Computed values

[GGA-PBE] Ca₂PbSnO₆ [C2/m]: reciprocal of the direction-averaged inverse hole effective mass = 1.591 m_e